DFT results

We ran DFT (r2SCAN) on CsRh4GeSiAs [P4/mmm] and found that its D_calc is 7.26 g/cm³, its ΔE vs. competing phases is 32 meV atom⁻¹, its cohesive energy is 4.87 eV/atom and its DOS(EF) is 0.35 per eV per atom. We ran r2SCAN+rVV10 on ordered InTe0.75Se0.25 [P2/c] and found that its D_calc is 6.73 g/cm³, its ΔE vs. competing phases is 68 meV atom⁻¹, its cohesive energy is 3.02 eV/atom and its DOS(EF) is 0.46 per eV per atom. Experimentally, W (Pm-3n) has a density of 19.1 g/cm³ (β (A15, Cr3Si type), pycnometric). Experimentally, W (Im-3m) has a cohesive energy of 203 kcal/mol (298 K). We ran DFT (r2SCAN) on W [Pm-3n] and found that its D_calc is 18.92 g/cm³, its cohesive energy is 7.86 eV/atom and its DOS(EF) is 0.302 per eV per atom. We ran r2SCAN+rVV10 on CsRbPdGe2 [P-1] and found that its D_calc is 5.01 g/cm³, its ΔE vs. competing phases is 117 meV atom⁻¹, its cohesive energy is 3.07 eV/atom and its DOS(EF) is 0.43 per eV per atom. We ran DFT (r2SCAN) on Y2SiPoO4 [Pbcm] and found that its D_calc is 6.60 g/cm³, its ΔE vs. competing phases is 53 meV atom⁻¹ and its cohesive energy is 6.37 eV/atom. When Gd8AuGa7O24 [P-1] is calculated with DFT (r2SCAN), the D_calc is 8.35 g/cm³, the ΔE vs. competing phases is 80 meV atom⁻¹ and the cohesive energy is 5.86 eV/atom. When ScTi10Pt2B18 [Cmmm] is calculated with DFT (r2SCAN), the D_calc is 6.20 g/cm³, the ΔE vs. competing phases is 19 meV atom⁻¹, the cohesive energy is 6.71 eV/atom and the DOS(EF) is 0.15 per eV per atom. When Rb2Ba4Ti2O9 [I4/m] is calculated with DFT (r2SCAN), the D_calc is 4.90 g/cm³, the ΔE vs. competing phases is 30 meV atom⁻¹ and the cohesive energy is 5.54 eV/atom. When Hf3O5F2 [P-1] is calculated with DFT (r2SCAN), the D_calc is 9.31 g/cm³, the ΔE vs. competing phases is 48 meV atom⁻¹ and the cohesive energy is 7.33 eV/atom. When Ti11IrO24 [P2] is calculated with r2SCAN+U, the D_calc is 4.93 g/cm³ and the ΔE vs. competing phases is 29 meV atom⁻¹. When CsThPa2O3N3 [C2/m] is calculated with r2SCAN+rVV10, the D_calc is 8.42 g/cm³, the ΔE vs. competing phases is 84 meV atom⁻¹ and the cohesive energy is 7.03 eV/atom. We ran DFT-PBEsol on Hf3Ge [I-4] and found that its D_calc is 12.76 g/cm³, its ΔE vs. competing phases is 29 meV atom⁻¹ and its DOS(EF) is 0.99 per eV per atom. When Al2VTe4 [R-3m] is calculated with r2SCAN+rVV10, the D_calc is 4.89 g/cm³, the ΔE vs. competing phases is 1 meV atom⁻¹ and the cohesive energy is 3.76 eV/atom. We ran DFT (r2SCAN) on Li32ScHf15N31 [Cm] and found that its D_calc is 7.07 g/cm³, its ΔE vs. competing phases is 18 meV atom⁻¹ and its cohesive energy is 5.10 eV/atom. When InNb2MoO6 [Amm2] is calculated with DFT (r2SCAN), the D_calc is 5.38 g/cm³, the ΔE vs. competing phases is 153 meV atom⁻¹, the cohesive energy is 6.00 eV/atom and the DOS(EF) is 0.24 per eV per atom. When La3MgAlS7 [P63] is calculated with r2SCAN+rVV10, the D_calc is 4.20 g/cm³, the ΔE vs. competing phases is -13 meV atom⁻¹ and the cohesive energy is 5.49 eV/atom.